When an In atom (with a share of the trapped electrons; neighbours O at 2.11, 2.15, 2.18, 2.35 and 2.38 Å; nearest metal Zn at 2.71 Å; 1.97 Å from the defect) at an O vacancy (charge 0; the missing O was bonded to 3 In and 1 Zn; nearest metals Zn at 1.6 Å, In at 2.0 Å, In at 2.3 Å, In at 2.5 Å and Zn at 3.0 Å) in amorphous InGaZnO$_{4}$ (a-InGaZnO$_{4}$) is calculated with r²SCAN (remark: such values missed their lab check, which had only other elements; a learned potential made the glass), the QCC C_Q for In-115 is -148 MHz and the quadrupole asymmetry parameter η is 0.46. When a Zn atom (bonded to 4 O at 1.93 to 2.05 Å) in non-crystalline In-Zn oxide of metal composition In:Zn = 1:3 (undefected host, quenched structure no. 2) is calculated with LAK on r²SCAN geometries (remark: such values missed their lab check; a learned potential made the glass), the ⁶⁷Zn quadrupole coupling C_Q (eQV_zz/h) is 18.7 MHz. We ran r²SCAN ΔSCF on a Mo atom (bonded to 14 Mo at 2.67 to 3.20 Å; 4.4 Å into the electrode from the electrode's outer plane) in a stack of monoclinic HfO2(010) between Mo(110) electrodes with 5.6 more O per nm² (remark: atoms' shifts narrowly missed their lab check; one small model of the interface) and found that its Mo 3d5/2 binding energy relative to the Fermi level, calibrated to one measured line is 228.13 eV and its Mo 3d CLS vs. mean BE inside the electrode is -0.01 eV. When a C atom (in C4H12NSi; bonded to 2 H, N and C; one of 2 alike) of the adsorbed product of the step O-H* + SiH2(NEt2)2 → O-SiH2(NEt2)* + HNEt2 on silanol-terminated SiO$_{2}$ (α-cristobalite, (101) face) with 4.9 single ≡Si–OH sites per nm² (0.61 nm⁻² coverage) is calculated with r²SCAN ΔSCF on r²SCAN+rVV10 geometries (remark: its lab check passed, but had no case like this; the product may have lower forms), the E$_{B}$(C 1s) (adsorbate-free surface E$_{vac}$ = 0, calibrated to one experimental line) is 291.27 eV. We ran r²SCAN on the Si atom at the [1$\bar{1}$00]-axis symmetric tilt grain boundary on the (11$\bar{2}$3) plane of hcp Ru (solute concentration at the boundary of 1 atom/0.83 nm²) (remark: only its sign was checked against measurements; the host has moments that may be an artifact) and found that its change in ideal work of separation per segregant atom, Rice-Wang thermodynamic model, segregant at its most favourable site on either fracture surface (negative if embrittling) is -0.88 eV and its ΔW$_{sep}$ per unit area with the solute on its preferred fracture surface, at the most stable site is -0.17 J/m². When the reaction [C5H7O2]* + Hf(NEtMe)4 → NEtMe* + [C5H7O2]Hf(NEtMe)3* (Hf(NEtMe)4 = tetrakis(ethylmethylamido)hafnium) at a full inhibitor layer of acetylacetone (enol) (bound by Hacac + OH* → C5H7O2* + H2O; 3.3 per nm²) on amorphous HfO2 with 6.7 OH per nm² (1.19 nm² cell, gas at 10 Pa) is calculated with transition-state theory on rev-vdW-DF2//r²SCAN+rVV10 (remark: not checked against measurements; a higher saddle may lie on the way; a product has no bond to the surface, and might desorb; an unconfirmed saddle; crowded by its periodic images; one patch of a glass that a learned potential made; with estimated vibrations), the log10(r$_{net}$ / s⁻¹) per site at 150 °C, competing reactions neglected is -30.7, the log10(r$_{net}$ / s⁻¹) per site at 250 °C, competing reactions neglected is -26.2 and the log10(r$_{net}$ / s⁻¹) per site at 350 °C, competing reactions neglected is -23.1. We ran detailed balance with unit sticking on r²SCAN+rVV10//rev-vdW-DF2 on Si$_{3}$H$_{8}$(ads) on TiSi$_{2}$(021) (C49 structure, Si termination, a < c < b) (remark: the same calculation in rev-vdW-DF2 missed its lab check on binding energies; an adsorbate has partly split) and found that its log10 k$_{des}$(200 °C) in s⁻¹ is 6.7, its log10 k$_{des}$(300 °C) in s⁻¹ is 8.7 and its log10 k$_{des}$(400 °C) in s⁻¹ is 10.1. We ran RPBE ΔSCF on r²SCAN+rVV10 geometries on an N atom (bonded to N and 2 C, and to Cu of the surface) of intact adsorbed Me2NNH2 on uncovered (111) face of copper (1.14 nm⁻² coverage) (remark: its lab check passed, but had no case like this; the hole is probably overscreened in this small cell) and found that its N 1s binding energy (referenced to the Fermi level, calibrated to one measured line) is 401.10 eV. We ran DD-RSH-CAM on a substitutional zirconium impurity at the molybdenum site in 2H-MoS$_{2}$ [P6$_{3}$/mmc] and found that its ZPL energy for hole capture by the -2 charge state is 0.74 eV, its Franck–Condon shift for hole capture at charge -2 is 0.02 eV, its emission peak energy for radiative hole capture in charge state -2 is 0.72 eV and its full width at half maximum of the emission band at room temperature for hole capture at charge -2 is 0.07 eV. When one H2 molecule in non-crystalline TiO$_{2}$ (site of lowest insertion energy in one supercell, nearest atom of the unperturbed glass 2.45 Å from its center, tightest contact H–O 2.14 Å) is calculated with r²SCAN+rVV10 (remark: not checked against measurements; a learned potential made the glass), the solution energy E$_{sol}$ (gas-phase reference, negative = bound) is 0.12 eV and the change in zero-point energy on dissolution is 0.13 eV. When the reaction [C4H4N]* + Mo(CO)6 → [C4H4N]Mo(CO)5* + CO at a full inhibitor layer of pyrrole (bound by pyrrole → C4H4N* + ½ H2; 4.6 per nm²) on clean (110) facet of Mo (supercell area 1.54 nm², p$_{gas}$ = 10 Pa) is calculated with transition-state theory on r²SCAN+rVV10 (remark: not checked against measurements; with estimated vibrations), the log10(r$_{net}$ / s⁻¹) per site at 150 °C, competing reactions neglected is -7.7, the log10(r$_{net}$ / s⁻¹) per site at 250 °C, competing reactions neglected is -6.9 and the log10(r$_{net}$ / s⁻¹) per site at 350 °C, competing reactions neglected is -6.4. We ran r²SCAN+rVV10//rev-vdW-DF2 on the RuAl (111) surface [Pm$\bar{3}$m] (outer planes as cut: Al/Ru/Al/Ru at depths of 0.0/0.9/1.7/2.6 Å) (remark: not checked against measurements) and found that its surface formation energy (at mid-range chemical potentials) is 2.87 J/m². When antipolar orthorhombic (Pbca) Hf$_{0.5}$Zr$_{0.5}$O$_{2}$ doped with 6.25 cat.% Ge (in-plane lattice fixed to the polar phase's (111) plane at -1% biaxial strain, most stable orientation of this phase, one Hf$_{15}$Zr$_{15}$Ge$_{2}$O$_{64}$ special quasirandom structure) is calculated with r²SCAN+rVV10 (remark: not checked against measurements), the film energy relative to the polar orthorhombic phase (Pca2_1) film is 0.1 meV per formula unit. When an In atom (bonded to 5 O; 2.90 Å from the defect) at interstitial H (charge +1; as a hydroxyl; nearest metals Zn at 2.3 Å, Zn at 2.4 Å, Zn at 2.8 Å, In at 2.9 Å and Zn at 2.9 Å) in amorphous oxide with a metal composition of In:Ga:Zn = 4:2:3 is calculated with r²SCAN (remark: not checked against measurements; a learned potential made the glass; without the cell's charged background, about 0.2 eV higher per unit of positive charge; with the core hole its sign may differ), the In 1s XPS binding energy shift (initial-state approximation) referenced to the mean of all In sites in the defect-free film is -0.25 eV and the initial-state indium 1s core-electron binding energy minus that of the same atom without the defect is -0.01 eV. We ran r²SCAN-D4//ωB97X-D3(BJ) on the gas-phase dissociative ionization e⁻ + AlMeI2 → AlMeI + I⁺ + 2 e⁻ (remark: not checked against measurements) and found that its thermochemical onset at 0 K is 13.85 eV. We ran r²SCAN + T-matrix and Boltzmann transport on an interstitial silicon atom in B3 AlAs (defect charge +2, conc. 1E20 cm-3, temp. 300 K, relaxation-time approx., w/o free-carrier scattering) (remark: this method missed its lab check on dopants that give free carriers; the defect's scattering is probably a little low) and found that its phonon frequency f_50 at 50% of the accumulated κ$_{ph}$ is 2.0 THz and its phonon mean free path ℓ at which the normalised accumulated κ is 50% is 170 nm. When gaseous Hf(NH2)(NMe2) (name: amido(dimethylamido)hafnium) is calculated with ωB97M-V//ωB97X-D3(BJ), the energy change of the cation on relaxation from the neutral geometry is -0.23 eV. When CH$_{3}$C(O)$_{2}$CHC(CH$_{3}$)O/Ir(111) is calculated with RPBE//rev-vdW-DF2 (remark: the same calculation in rev-vdW-DF2 missed its lab check), the E$_{f}$ [CH$_{4}$(g)/H$_{2}$O(g)/H$_{2}$(g) reference] is 7.53 eV. We ran r²SCAN+rVV10//rev-vdW-DF2 on the loss of one H atom from adsorbed CH$_{3}$C(CH$_{2}$)NH$_{2}$ to the Rh(111) surface, leaving CH$_{3}$C(CH)NH$_{2}$* and H* (remark: not checked against measurements; the slab's lower magnetic state isn't used) and found that its energy change of the surface reaction, each species adsorbed on its own is -0.32 eV. When the nitrogen-boron pair (N$_{\mathrm{C}}$–B$_{\mathrm{C}}$) in 4H-SiC (4H polytype, charge +1, spin 1/2, on the hexagonal site of C and the quasi-cubic site of C, about C1 symmetry, nucleus: Si with 3 C at 1.89 to 1.90 Å and 1 B at 1.92 Å, 1.92 Å from the atom with the most spin) is calculated with HSE, the atomic spin population (Voronoi partitioning) is 0.003 electrons, the integrated s spin density inside the atomic PAW sphere is -0.002 electrons, the p-orbital spin population in the atom's PAW sphere is -0.004 electrons and the atomic d spin population ρ$_{d}$ (PAW sphere) is 0.006 electrons. When a substitutional tin impurity at the tungsten site in 2H-WS$_{2}$ is calculated with r²SCAN+rVV10 with HSE06 band edges, the ZPL energy for hole capture by the -2 charge state is 1.07 eV, the Franck–Condon shift for hole capture at charge -2 is 0.04 eV and the full width at half maximum of the emission band at room temperature for hole capture at charge -2 is 0.11 eV. We ran harmonic transition-state theory on r²SCAN+rVV10//rev-vdW-DF2 on CH$_{3}$CHCH$_{2}$* ⟶ CH$_{2}$CHCH$_{2}$* + H* at the Si-terminated (011) facet of RhSi (MnP structure type, lattice constants b < a < c) (remark: the same calculation in rev-vdW-DF2 missed its lab check on barriers) and found that its log10 of the forward rate constant in s⁻¹ at 200 °C is 8.2, its log10 of the forward rate constant in s⁻¹ at 300 °C is 9.1, its log10 of the forward rate constant in s⁻¹ at 400 °C is 9.8, its log₁₀(k_−1/s⁻¹), reverse step, per site with θ = 1 for each reacting adsorbate, T = 300 °C is 7.5 and its log10 of the reactive uptake coefficient per gas-surface collision at T = 300 °C is -0.1. We ran ωB97M-V/SMD//B3LYP-D4 on the reaction producing Y(OH)$_{2}$(OOH)(H$_{2}$O) plus Y(OH)$_{3}$(H$_{2}$O) from Y(OH)$_{2}$(OY(OH)$_{2}$(H$_{2}$O))(H$_{2}$O) and H$_{2}$O$_{2}$ in aqueous medium (solutes in molecular (undissociated) form, 1 M in pure water, implicit solvation only) (remark: checked against only a few measurements) and found that its Gibbs free energy change for the reaction at 25 °C is 26.4 kJ/mol and its Δ$_{r}$E (electronic) is 34.8 kJ/mol. We ran r²SCAN+rVV10 on a free-standing (110) slab of tetragonal (P42/nmc) ZrO$_{2}$ with 8 cation layers (indexed with a = 3.6 Å, b = 3.6 Å, c = 5.2 Å, coverage of 2 H$_{2}$O per 26 Å² on each surface) (remark: not checked against measurements) and found that its CN_eff (cation layer 1 from the surface, two-face average) is 7.6, its CN_eff (cation layer 2 from the surface, two-face average) is 6.2, its CN_eff (cation layer 3 from the surface, two-face average) is 6.8 and its CN_eff (cation layer 4 from the surface, two-face average) is 6.7. When the homogeneous gas-phase silylation step TaF$_{5}$ + Si$_{2}$Cl$_{6}$ → Ta(SiCl$_{3}$)F$_{4}$ + SiCl$_{3}$F is calculated with ωB97X-D3(BJ), the d(Ta-F) for the reacting bond of reactant 1 is 1.85 Å, the BO_Mayer(Ta–F) of the reacting bond in reactant 1 is 1.07, the Ta Hirshfeld charge (first reactant) is 1.04 e, the length of the reacting Si–Si bond in the second reactant is 2.31 Å, the second-reactant Si–Si Mayer bond order for the bond that reacts is 0.90 and the Hirshfeld charge of the reacting Si atom in the second reactant is 0.24 e. When a substitutional calcium impurity at the indium site in bixbyite In$_{2}$O$_{3}$ [Ia$\bar{3}$] (In position of site symmetry C2, defect charge -1, defect density 1E20/cm³, electron-phonon scattering not included) is calculated with r²SCAN + T-matrix and Boltzmann transport (remark: this method missed its lab check on dopants that give free carriers), the LTC at room temperature with the defect modelled solely by its mass difference ΔM is 13.0 W m⁻¹ K⁻¹. When gaseous WF5(NEtMe) (name: (ethylmethylamido)pentafluorotungsten) is calculated with ωB97M-V//ωB97X-D3(BJ), the N 2p character of the vertically ionized orbital is 53 %, the W 5d character of the vertically ionized orbital is 13 %, the F 2p character of the vertically ionized orbital is 12 %, the H 1s character of the vertically ionized orbital is 10 %, the C 2p character of the vertically ionized orbital is 9 % and the rms radius of the orbital vacated by ionization without geometry relaxation is 1.7 Å. When the gas-phase dissociation CH3CF=CH2⁺ → CH2CFCH2⁺ + H (parent molecule: 2-fluoropropene) is calculated with ωB97M-V//ωB97X-D3(BJ) (remark: not checked against measurements), the E$_{diss}$ at 0 K is 2.86 eV. When a substitutional sodium impurity at the tantalum site in TaSi$_{2}$ [P6$_{2}$22] is calculated with RPBE on r²SCAN geometries (remark: not checked against measurements), the Na impurity formation energy, referenced to bulk Na and bulk Ta is 3.78 eV. We ran r²SCAN+rVV10 on the etch step SF6(g) → 3 F (each on 1 W) + SF3 (near the surface, with no covalent bond to it), where the SF3 is held as a cation (SF6 breaking its S-F bond) on (110)-oriented tungsten with a clean surface (simulation cell with a 1.13 nm² cross-section parallel to the surface) and found that its Bader atomic charge of the reacting tungsten atom in the transition-state structure is 0.07 e, its Bader atomic charge of the reacting sulfur atom in the transition-state structure is 3.67 e and its Bader atomic charge of the reacting fluorine atom in the transition-state structure is -0.65 e. We ran PW6B95-D3(BJ) on a saddle from the learned potential OrbMol-v2 on the gas-phase addition MoO2I2 + NH3 → Mo(NH2O)(OH)I2 (remark: not checked against measurements; DFT didn't confirm this saddle) and found that its relative electronic energy ΔE of the singlet TS (separated reactants as zero) is 348.4 kJ/mol. We ran r²SCAN on an In atom (bonded to 6 O; to 5 O without the defect; 3.57 Å from the defect) at interstitial H (charge -1; as H on metal; nearest metals Zn at 1.7 Å, In at 1.7 Å, Zn at 2.5 Å, In at 3.1 Å and In at 3.3 Å) in amorphous oxide with a metal composition of In:Ga:Zn = 5:1:3 (remark: such values missed their lab check, which had only other elements; a learned potential made the glass; usually not the lowest form at this charge) and found that its QCC C_Q for In-115 is -260 MHz and its quadrupole asymmetry parameter η is 0.87.